At the SCAN level, CsScBr2Cl (#123) (remark: doubtful: the cell and its end members may not have kept one structure) shows an E_mix (ref. CsScBr3 and CsScCl3, both Pm-3m) of 4.701 meV atom⁻¹.